Computed values

## Co diffusion along the coincidence interface of Cu(111) with O-terminated α-quartz SiO2(0001), matched at 4:1 surface cells, rotated by 0°, SiO2 strained by 2.8% and 2.8%
DFT (r2SCAN) results
remark: this method missed its lab check; an idealized interface
energy difference between substitutional Co and the most stable state of Co there: 0.00 eV
energy of substitutional Co paired with an Cu-site vacancy, relative to the lowest-energy Co state there: 0.19 eV
interstitial or interstitialcy Co defect energy, with the most stable Co state there as zero: 0.44 eV

## Co diffusion along the coincidence interface of Cu(111) with N-terminated wurtzite AlN(000-1), matched at 13:9 surface cells, rotated by 13.9°, AlN strained by -2.2% and -2.2%
DFT (r2SCAN) results
remark: this method missed its lab check; an idealized interface; the cell's two interfaces act on each other across the thin layer
energy difference between substitutional Co and the most stable state of Co there: 0.00 eV
energy of substitutional Co paired with an Cu-site vacancy, relative to the lowest-energy Co state there: 0.50 eV
interstitial or interstitialcy Co defect energy, with the most stable Co state there as zero: 0.06 eV

## Co diffusion along the coincidence interface of Ru(0001) with Si-terminated 3C-SiC(111), matched at 4:3 surface cells, rotated by 30°, SiC strained by 1.4% and 1.4%
DFT (PBEsol) results
remark: the same calculation in r2SCAN missed its lab check; an idealized interface
energy difference between substitutional Co and the most stable state of Co there: 0.00 eV
energy of substitutional Co paired with an Ru-site vacancy, relative to the lowest-energy Co state there: 1.99 eV
interstitial or interstitialcy Co defect energy, with the most stable Co state there as zero: 2.08 eV

## Co diffusion along the Σ27 (115)[1-10] symmetric tilt grain boundary in fcc Cu
DFT (PBEsol) results
remark: the same calculation in r2SCAN missed its lab check
energy difference between substitutional Co and the most stable state of Co there: 0.00 eV
energy of substitutional Co paired with an Cu-site vacancy, relative to the lowest-energy Co state there: 0.93 eV
interstitial or interstitialcy Co defect energy, with the most stable Co state there as zero: 1.54 eV